1. Na2Zn3F8 [#12]: hybrid DFT (HSE06) calculated Eg 6.73 eV
2. Sc2MgHg [Fm-3m]: r2SCAN with spin-orbit coupling signed inversion gap at the r2SCAN level (positive if normal, negative if inverted) -0.32 eV
3. KCu2Se2 [#139]: DFT (r2SCAN) intraband plasma energy at the r2SCAN level 2.65 eV, r2SCAN square-wire resistivity ρ (w = 8 nm, T = 300 K) 48.8 μΩ-cm, resistivity due to phonon scattering at 77 K, calculated with Ziman's formula 9.12 μΩ-cm, electron transport lifetime τtr at room temperature (Drude model, r2SCAN) 15.0 fs, temperature coefficient of resistivity (TCR) due to electron-phonon scattering at room temperature, calculated with r2SCAN 0.348 % per K, maximum-to-minimum directional resistivity ratio from the r²SCAN functional 7.18
4. Ca4Al6O12S [I-43m]: the Bethe-Salpeter equation for an X-ray absorption spectrum (on r2SCAN's bands) σ_abs at the first O K-edge XAS peak (BSE) 1.77 Mb
5. BaMg2Al2N4 [#8]: r2SCANh optical permittivity ε_opt 4.96, lowest optical phonon frequency ω_opt(Γ) 110 cm-1, highest optical phonon frequency for q → 0 including the nonanalytic term 788 cm-1
6. Th4B2C4O [#12]: r2SCAN, from the Fermi surface average plasma frequency ωp 2.11 eV
7. Bi12OsO20 [#197]: DFT (r2SCAN) magnetization M 0.00 μB/atom
8. HfH2Te [#160]: r2SCAN+rVV10 average volume per atom 13.7 Å³/atom